Ru2La5Te2 (space group Cmce, no. 64) by r²SCAN+rVV10 => average Bader charge of La 1.24 e, average Bader charge of Ru -1.79 e, average Bader charge of Te -1.32 e
Fe5Si3O12 (space group Cc, no. 9) by r²SCAN+U => electron occupation of the 3d subshell per iron atom 5.9, band center ε_3d − E_VBM of occupied Fe states -4.57 eV, electron occupation of the 3p subshell per silicon atom 0.9, band center ε_3p − E_VBM of occupied Si states -5.63 eV, electron occupation of the 2p subshell per oxygen atom 5.2, band center ε_2p − E_VBM of occupied O states -4.12 eV
BaCa2MgIn4 (space group R-3m) by r2SCAN => spectral reflectance R(λ) at 450 nm 57 %, spectral reflectance R(λ) at 550 nm 67 %, spectral reflectance R(λ) at 633 nm 68 %, spectral reflectance R(λ) at 650 nm 68 %
ZnAg3Y (space group P21/m, no. 11) by r2SCAN => real part ε1 of the complex permittivity for 633 nm light -18, Im(ε) at 633 nm 17
SrIr4Sn6 (space group I-42m) by r2SCAN => imaginary part of the interband dielectric function at 3 eV 21, imaginary part of the interband dielectric function at 5 eV 10
Sc8Te4Se3S (space group R-3m, no. 166) by r2SCAN => small-sphere absorption in water over the 400–700 nm range 21 μm²/μm³, small-sphere absorption in water over the 700–1350 nm range 10 μm²/μm³
C11H10N2O2 (space group P21, no. 4) by r²SCAN+rVV10 => volume per atom 9 A^3/atom
orthorhombic CoGdO3 by HSE06 => largest magnitude of the magnetisation integrated over one Gd-centred atomic sphere 6.87 μB; vs measured: ordered moment 7 μB (for Gd)
Mg4CaGe3 (space group P4/mmm, no. 123) by r2SCAN => spectral reflectance R(λ) at 450 nm 52 %, spectral reflectance R(λ) at 550 nm 50 %, spectral reflectance R(λ) at 633 nm 48 %, spectral reflectance R(λ) at 650 nm 48 %
Mn2GeCl6 (space group C2/m, no. 12) by r²SCAN+U+rVV10 => Bader volume averaged over Mn sites 11.2 Å³, Bader volume averaged over Ge sites 16.3 Å³, Bader volume averaged over Cl sites 29.6 Å³
double perovskite Ba2NiMoO6 (space group Fm-3m) by r²SCAN+U => shear modulus 76.7 GPa, modulus of elasticity in tension 195 GPa, transverse contraction ratio 0.27, D_calc 6.64 g cm⁻³, bulk modulus −V(∂P/∂V) 144 GPa, A^U 0.25
cubic Rb2GeF6 (space group Fm-3m) by r2SCAN => Vzz at the Rb nucleus 0.00 ×10²¹ V/m², Vzz at the Ge nucleus 0.00 ×10²¹ V/m², Vzz at the F nucleus 12.4 ×10²¹ V/m², electric field gradient asymmetry η at the fluorine nucleus 0.00